Computed values

| Compound | Case | Functional | Remark | Result |
|---|---|---|---|---|
| amorphous In-Ga-Zn-O (In:Ga:Zn = 2:1:3) | O atom (of a hydroxyl; neighbours Zn at 2.01 Å (which has 4 O), Ga at 2.19 Å (5 O), In at 2.21 Å (6 O); H at 0.980 Å; 0.98 Å from the defect) at interstitial H (charge +1; as a hydroxyl; nearest metals Zn at 2.3 Å, In at 2.3 Å, Zn at 2.4 Å, Ga at 2.7 Å and Zn at 3.0 Å) | r2SCAN ΔSCF | a learned potential made the glass; without the cell's charged background, about 0.2 eV higher per unit of positive charge | O 1s core-level binding energy shift relative to the O average in the defect-free film 1.66 eV |
| polar o-phase (Pca21) Hf0.5Zr0.5O2 (111) layer between two grounded Pd (111) contacts | 6 cation planes thick, ordered alloy, fcc Pd strained to fit the film, abrupt single-domain model, polarization counted from cubic fluorite, at the interface that the polarization points away from | r2SCAN+rVV10 | not checked against measurements | interplanar distance from the film's interfacial cation layer to the nearest electrode plane 2.96 Å; electrode rumpling (first atomic layer) 0.17 Å; Bader charge per unit area of the electrode half nearer the interface 0.65 e/nm²; average Bader charge of the film's outermost O atoms -1.23 e; z(outermost O) − z(outermost cations) in the film (z pointing outward) 1.07 Å |